With optPBE-vdW, we obtain for magnesium zinc selenide (MgZn₂Se₃) in I-4m2, tetragonal ((001) biaxial strain, ε = -3%) a total energy per atom referenced to zero strain of 9.265 meV/atom and an average in-plane normal stress (+ tensile, − compressive) of -2.004 GPa.
With PET-OMAD-S (machine-learned potential), we obtain for Cs₂CoS₂F in P-3m1, trigonal (+2.25% uniaxial strain parallel to [0001]) a total energy per atom referenced to zero strain of 3.069 meV/atom and a uniaxial stress (+ tensile, − compressive) of 2.097 GPa.
With PBEsol+D3(BJ), we obtain for AgAl₃As₂Te₂ in P-4m2, tetragonal ((100) biaxial strain, ε = -1.6%) a total energy per atom referenced to zero strain of 4.717 meV/atom and an average in-plane normal stress (+ tensile, − compressive) of -1.843 GPa.
Calculations on 3R-WS2 in R3m (+1.2% biaxial strain in the (0001) plane) with GFN1-xTB (tight binding) (remark: doubtful: it relaxed to a cell whose proportions differ from the given one's by over 8%) yield a total energy per atom referenced to zero strain of 3.615 meV/atom and an average in-plane normal stress (+ tensile, − compressive) of 2.773 GPa.
Calculations on francium lutetium selenide (FrLuSe₂) in R-3m, rhombohedral ((10-10) biaxial strain, ε = +0.8%) with SCAN+rVV10 yield a total energy per atom referenced to zero strain of 0.923 meV/atom and an average in-plane normal stress (+ tensile, − compressive) of 0.608 GPa.
With MACE-MPA-0 (machine-learned potential), we obtain for alpha-tungsten carbide (applied [0001]–[11-20] shear of +2.25%) a total energy per atom referenced to zero strain of 3.746 meV/atom and a shear stress component of 5.195 GPa.
With r2SCAN+D4, we obtain for tetradymite-type Bi₂Te₂Se in R-3m, rhombohedral (applied [11-20]–[1-100] shear of +5.4%) a total energy per atom referenced to zero strain of 8.282 meV/atom and a shear stress component of 1.473 GPa.
Calculations on Mg₂SiO₄ (magnesium orthosilicate) in Fd-3m, cubic ((001) biaxial strain, ε = -2.4%) with GGA-PBEsol yield a total energy per atom referenced to zero strain of 13.05 meV/atom and an average in-plane normal stress (+ tensile, − compressive) of -9.669 GPa.
Calculations on InAl₄N₂P₃ in R3m, rhombohedral ((10-10) biaxial strain, ε = +1%) with r2SCAN+rVV10 yield a total energy per atom referenced to zero strain of 2.239 meV/atom and an average in-plane normal stress (+ tensile, − compressive) of 2.059 GPa.
With GGA-PBEsol, we obtain for cesium scandium aluminum telluride (Cs₂ScAlTe₄) in C2, monoclinic ((001) biaxial strain, ε = +2%) a total energy per atom referenced to zero strain of 2.198 meV/atom and an average in-plane normal stress (+ tensile, − compressive) of 0.407 GPa.
With r²SCAN, we obtain for ordered CdS₀.₇₅Se₀.₁₂₅Te₀.₁₂₅ in R3m, rhombohedral (ε = +2% along [0001], all other strain components zero) a total energy per atom referenced to zero strain of 2.945 meV/atom and a uniaxial stress (+ tensile, − compressive) of 1.747 GPa.
Calculations on ordered In₀.₅Al₀.₅P₀.₂₅Sb₀.₇₅ in R3m, rhombohedral ((0001) biaxial strain, ε_∥ = -3%, ε_⊥ = 0) with HSE yield a total energy per atom referenced to zero strain of 22.62 meV/atom and an average in-plane normal stress (+ tensile, − compressive) of -4.337 GPa.
With GGA-PBEsol, we obtain for rutile-type zirconium oxide ((001) biaxial strain, ε = +1%) a total energy per atom referenced to zero strain of 2.399 meV/atom and an average in-plane normal stress (+ tensile, − compressive) of 3.303 GPa.
Calculations on ordered Sn₀.₂Ge₀.₈ in Imma, orthorhombic ((100) biaxial strain, ε = +1.2%) with GFN1-xTB (tight binding) yield a total energy per atom referenced to zero strain of 2.243 meV/atom and an average in-plane normal stress (+ tensile, − compressive) of 1.089 GPa.
Calculations on cubic cadmium(II) sulfide in F-43m, cubic ((110) biaxial strain, ε = -1%) with r²SCAN yield a total energy per atom referenced to zero strain of 1.609 meV/atom and an average in-plane normal stress (+ tensile, − compressive) of -0.866 GPa.
Calculations on CoAuCu intermetallic in P3m1, trigonal ((11-20) biaxial strain, ε_∥ = +3%, ε_⊥ = 0) with MACE-MPA-0 (machine-learned potential) yield a total energy per atom referenced to zero strain of 22.57 meV/atom and an average in-plane normal stress (+ tensile, − compressive) of 7.909 GPa.